Calculated properties

## a Ga vacancy near the interface of Al2O3 on GaN(0001), 6.1 Å into the GaN from interface 1, the Ga face, (0001), of GaN against Al2O3, at a site bonded to 4 N, Fermi level at the VBM of GaN, against α-Ga
r2SCAN results
remark: one site in one model; not checked against measurements
E$_{form}$(q = 0): 7.45 eV
E$_{form}$(q = -1): 8.42 eV
E$_{form}$(q = -2): 9.79 eV
E$_{form}$(q = -3): 11.53 eV

## orthorhombic CuTe, r2SCAN structure, axes a < b < c
HSE06 results
remark: without dispersion, so weakly bound layers or chains may lie too far apart; the lattice has imaginary phonons at 295 K in one or more functionals
areal ballistic conductance for transport normal to the (111) plane: 0.604 ×10¹⁵ S/m²